CaIn (I4/mmm) by r2SCAN+rVV10 -> elongation of the Wulff polyhedron 1, Wulff shape flatness 1, surface area fraction of the dominant form on the equilibrium crystal shape 48 %, Wulff-shape surface energy Σγ_hkl A_hkl/ΣA_hkl 0.83 J m-2, E_f of a 5 nm nanoparticle -0.407 eV/atom, Wulff shape sphericity Ψ 0.94
V2GeN (P6_3/mmc, hexagonal) by GGA-PBEsol -> net magnetic moment μ 0.00 μB/atom
Ce5Zr3O16 (C222, orthorhombic), (111) face by r²SCAN -> surface formation energy 1.14 J m-2
Rb2AgVSe4 (Fddd), (012) surface by r2SCAN+rVV10 -> surface formation energy 0.28 J m-2
Sc4Sb3Te (Cmmm, orthorhombic) by r2SCAN+rVV10 -> net magnetic moment μ 0.00 μB/atom
TlIn3S5 (C2/m) by r²SCAN -> bulk modulus K 38 GPa
Sc3SnO (P4/mbm, tetragonal), (201) face by r²SCAN -> work function φ 3.94 eV
MgB7 (Imma, orthorhombic) by r2SCAN+rVV10 -> net magnetic moment μ 0.00 μB/atom